Calculated properties

r2SCAN+rVV10 with HSE06 band edges gives Fm-3m SrF2(110) on P42/mnm SnO2(110), fit 2 a valence offset (film less substrate) of -1.95 eV and a conduction offset (film less substrate) of 4.27 eV.